compound, space group, method, E_f [eV atom⁻¹]
Zn5GeAs2S4, "P-4m2, no. 115", DFT-r2SCAN, -0.7
ordered FeGa2.5Al0.5, "P21, no. 4", DFT-r2SCAN, -0.1
RbLuF4, "Pmma, no. 51", DFT-r2SCAN, -3.9
(NF3)(CF4), "Cm, no. 8", r2SCAN+rVV10, -1.4
cubic CsLiMoO4, -, DFT-r2SCAN, -2.3
Ba3Nb3W2O15, P4/m, optB86b-vdW, -2.9
BaCo2MnO6, "R-3, no. 148", r2SCAN+U, -1.9
sulvanite-type Cu3VTe4, P-43m, DFT-r2SCAN, -0.3